## SrLa2ZnO5 in P4/mmm
r2SCAN meta-GGA results
volume: 16 Å³ per atom

## Ta2NO7 in C2/m
r²SCAN+rVV10 results
volume: 15 Å³ per atom

## orthorhombic MnNiSi
r2SCAN meta-GGA results
volume: 12 Å³ per atom

## MnAl2Sn in P-1
r2SCAN meta-GGA results
volume: 20 Å³ per atom

## Mg2Fe2Tc2O9 in P-3c1
HSE06 hybrid DFT results
volume: 10 Å³ per atom

## chromium antimony trisulfide (CrSbS3) in Pnma
r2SCAN meta-GGA results
volume: 21 Å³ per atom

## YMg3AsP2 in C2/m
r²SCAN+rVV10 results
volume: 21 Å³ per atom

## Ba2Bi2OSe4 in Pnma
r2SCAN meta-GGA results
volume: 31 Å³ per atom